Calculated properties

amorphous Ga2O3, Ga atom (bonded to 4 O; 2.76 Å from the defect) at an O vacancy (charge 0; the missing O was bonded to 3 Ga; nearest metals Ga at 1.4 Å, Ga at 1.8 Å, Ga at 2.2 Å, Ga at 2.8 Å and Ga at 3.0 Å) by DFT (r2SCAN) (remark: such values missed their lab check; a learned potential made the glass) -> NQCC C_Q for Ga-71 13.4 MHz, η (EFG) 0.13
gallium zinc oxide (amorphous, 2 Ga per 1 Zn), Ga atom (bonded to 4 O at 1.82 to 1.86 Å) (the higher in coupling of 2 such), pristine structure from quench run 3 by r2SCAN with semicore states (remark: such values missed their lab check; a learned potential made the glass) -> NQCC C_Q for Ga-71 12.0 MHz
indium gallium oxide (amorphous, 1 In per 2 Ga), Ga atom (bonded to 5 O at 1.83 to 1.99 Å), pristine structure from quench run 6 by LAK on r2SCAN geometries (remark: such values missed their lab check; a learned potential made the glass; the sign means little, as η is near 1) -> NQCC C_Q for Ga-71 -14.5 MHz
amorphous Ga-Zn oxide (Ga:Zn = 1:1), Ga atom (with a share of the trapped electrons; neighbours O at 1.86, 1.90 and 1.95 Å; nearest metal Zn at 2.40 Å; 4.0 Å from the defect) at interstitial H (charge -1; as a hydroxyl; nearest metals Zn at 2.4 Å, Ga at 2.4 Å, Zn at 2.4 Å, Zn at 2.6 Å and Ga at 3.2 Å) by LAK on r2SCAN geometries (remark: such values missed their lab check; a learned potential made the glass; metals trap two of the electrons; includes a lasting rearrangement of the glass) -> NQCC C_Q for Ga-71 -25.1 MHz, η (EFG) 0.61
a-In–Ga–Zn–O with cation ratio In:Ga:Zn = 1:4:1, Ga atom (bonded to 4 O at 1.76 to 1.99 Å), pristine structure from quench run 7 by LAK on r2SCAN geometries (remark: such values missed their lab check; a learned potential made the glass; the sign means little, as η is near 1) -> NQCC C_Q for Ga-71 -36.0 MHz
gallium zinc oxide (amorphous, 5 Ga per 1 Zn), Ga atom (bonded to 4 O; 3.73 Å from the defect) at interstitial H (charge -1; as a hydroxyl; nearest metals Zn at 2.5 Å, Ga at 2.5 Å, Ga at 2.5 Å, Ga at 2.6 Å and Ga at 2.8 Å) by LAK on r2SCAN geometries (remark: such values missed their lab check; a learned potential made the glass; metals trap two of the electrons; includes a lasting rearrangement of the glass) -> NQCC C_Q for Ga-71 -20.9 MHz
a-In–Ga–Zn–O with cation ratio In:Ga:Zn = 3:1:2, Ga atom (neighbours O at 1.82, 1.87, 1.88, 1.93 and 2.21 Å; nearest metal Ga at 2.97 Å; 2.5 Å from the defect) at interstitial H (charge +1; as a hydroxyl; nearest metals In at 2.5 Å, Ga at 2.5 Å, In at 2.6 Å, In at 2.7 Å and Zn at 2.8 Å) by LAK on r2SCAN geometries (remark: such values missed their lab check; a learned potential made the glass) -> NQCC C_Q for Ga-71 18.8 MHz, η (EFG) 0.12
indium gallium oxide (amorphous, 2 In per 1 Ga), Ga atom (bonded to 4 O at 1.80 to 1.92 Å), pristine structure from quench run 7 by LAK on r2SCAN geometries (remark: such values missed their lab check; a learned potential made the glass) -> NQCC C_Q for Ga-71 -14.2 MHz
indium gallium oxide (amorphous, 3 In per 1 Ga), Ga atom (bonded to 4 O at 1.83 to 1.93 Å), pristine structure from quench run 6 by r2SCAN with semicore states (remark: such values missed their lab check; a learned potential made the glass) -> NQCC C_Q for Ga-71 -12.3 MHz
amorphous In-Ga oxide (In:Ga = 1:5), Ga atom (bonded to 4 O; 2.33 Å from the defect) at an O vacancy with two H 3.9 and 4.1 Å away (charge 0; as two H on metals; the missing O was bonded to 3 Ga; the metals nearest to the vacant site are Ga at 2.1 Å, Ga at 2.1 Å, Ga at 2.8 Å, Ga at 2.9 Å and Ga at 2.9 Å) by HSE06 on r2SCAN geometries (remark: such values missed their lab check; a learned potential made the glass; includes a lasting rearrangement of the glass; the sign means little, as η is near 1) -> NQCC C_Q for Ga-71 -23.6 MHz
amorphous Ga-Zn oxide (Ga:Zn = 1:2), Ga atom (bonded to 4 O; 3.14 Å from the defect) at an O vacancy (charge +2; the missing O was bonded to 4 Zn; nearest metals Zn at 2.2 Å, Zn at 2.6 Å, Zn at 2.8 Å, Ga at 3.1 Å and Zn at 3.3 Å) by LAK on r2SCAN geometries (remark: such values missed their lab check; a learned potential made the glass; includes a lasting rearrangement of the glass) -> NQCC C_Q for Ga-71 17.9 MHz
amorphous In-Ga-Zn oxide (In:Ga:Zn = 2:3:1), Ga atom (bonded to 4 O at 1.80 to 1.86 Å) (the higher in coupling of 2 such), defect-free, quenched sample 7 by LAK on r2SCAN geometries (remark: such values missed their lab check; a learned potential made the glass) -> NQCC C_Q for Ga-71 18.6 MHz
amorphous Ga-Zn oxide (Ga:Zn = 1:5), Ga atom (bonded to 4 O; 3.60 Å from the defect) at an O vacancy with one H 2.3 Å away (charge -1; as H on metal; the missing O was bonded to 2 Ga and 1 Zn; the metals nearest to the vacant site are Ga at 1.6 Å, Ga at 1.8 Å, Zn at 2.5 Å, Zn at 2.9 Å and Zn at 3.3 Å) by LAK on r2SCAN geometries (remark: such values missed their lab check; a learned potential made the glass; metals trap two of the electrons, and in HSE06 such forms are almost never as stable as charge +1) -> NQCC C_Q for Ga-71 -15.3 MHz
amorphous In-Ga-Zn oxide (In:Ga:Zn = 3:2:1), Ga atom (bonded to 5 O at 1.84 to 2.27 Å), defect-free, quenched sample 4 by r2SCAN with semicore states (remark: such values missed their lab check; a learned potential made the glass) -> NQCC C_Q for Ga-71 17.0 MHz
indium gallium oxide (amorphous, 1 In per 1 Ga), Ga atom (bonded to 4 O at 1.85 to 1.89 Å), pristine structure from quench run 6 by LAK on r2SCAN geometries (remark: such values missed their lab check; a learned potential made the glass) -> NQCC C_Q for Ga-71 -6.5 MHz